Calculated properties

Calculations on substitutional copper on the silicon site in α-quartz SiO₂ (charge +1, spin 2, about C2 symmetry, nucleus: O with 1 Si at 1.69 Å and 1 Cu at 1.98 Å, 1.98 Å from the atom with the most spin, mean of 2 alike) with HSE06 hybrid DFT (remark: a lower, rearranged state exists) yield a ¹⁷O A-tensor eigenvalue of smallest magnitude of 10.0 MHz, a principal component of A(¹⁷O) with the second-largest magnitude of 18.4 MHz, a principal component of A(¹⁷O) with the largest absolute value of -79.7 MHz and an A_iso^core(¹⁷O) of 29.4 MHz.
With LAK on r²SCAN geometries, we obtain for an In atom (bonded to 5 O; 3.98 Å from the defect) at an O vacancy (charge 0; the missing O was bonded to 3 In; nearest metals In at 1.9 Å, In at 2.5 Å, In at 2.5 Å, In at 3.1 Å and In at 3.3 Å) in a-InZnO (In:Zn = 5:1) (remark: such values missed their lab check, which had only other elements; a learned potential made the glass; it may ionize in a larger cell) a nuclear quadrupole interaction constant C_Q(¹¹⁵In) of 117 MHz.